{"formula": "Ti2Cu2C", "sg": "R-3m", "xc": "DFT-HSE06", "computed bandgap [eV]": 0.00}